Simulation summary

Compound	Symmetry	Functional	Result
BiNiIn2S6	P21/m	r²SCAN+rVV10 shifted to the HSE06 gap	refractive index extrapolated to infinite wavelength 3.08; high-frequency dielectric constant ε_∞ 9.48; n at 589 nm 3.14; birefringence Δn at long wavelengths 0.640; birefringence Δn at 589 nm 0.600; direct absorption onset at α = 1 μm⁻¹ 1.17 eV
tetragonal ScAu2Zn	No. 123	DFT-r2SCAN	volume-normalised absorption cross-section of a small spherical particle in water over 400–700 nm 20 μm²/μm³; volume-normalised absorption cross-section of a small spherical particle in water over 700–1350 nm 4.9 μm²/μm³
Y2MgAu3Zn4	P-4m2	DFT-r2SCAN	interband imaginary permittivity ε″ at 0.5 eV 83; interband imaginary permittivity ε″ at 0.75 eV 42; interband imaginary permittivity ε″ at 1 eV 29; interband imaginary permittivity ε″ at 1.25 eV 18; interband imaginary permittivity ε″ at 1.5 eV 12; interband imaginary permittivity ε″ at 2 eV 8.8
orthorhombic Ru5RhAl6	No. 65	DFT-r2SCAN	hyperbolic bandwidth 0.00 eV; average imaginary part of the interband relative permittivity (800–2500 nm) 7.4
rhombohedral KZn2UCl8	No. 148	r²SCAN+U shifted to the HSE06 gap	refractive index at 589 nm (E ⊥ c) 1.78; refractive index at 589 nm for light polarized along c 1.80
tetragonal CaNi2Sn2	No. 129	DFT-r2SCAN	shortest Ni–Sn bond length 2.52 Å; shortest Ca–Ni bond length 3.30 Å
orthorhombic Y4RhS3	No. 65	DFT-r2SCAN	average imaginary part of the interband relative permittivity (800–2500 nm) 19
monoclinic RbLiSO4	No. 14	DFT-r2SCAN	splitting of the top two valence bands 0.00 eV
Ba2Tb2Co4O11	P2	r²SCAN+U	formation energy from the elements -2.29 eV per atom
monoclinic Rb2K3US6	No. 12	DFT-HSE06	max abs(m) in U atomic spheres 0.27 μB; max abs(m) in S atomic spheres 0.24 μB
Ba2PdCuP2	P-6m2	DFT-r2SCAN	G-modulus 36.3 GPa; Young modulus 92.4 GPa; transverse contraction ratio 0.27; ρ_calc 5.86 g/cm3; K 67.7 GPa; universal anisotropy factor A_U 0.07
monoclinic RaYAgS3	No. 12	r²SCAN+rVV10	cell volume per atom 25.3 A^3/atom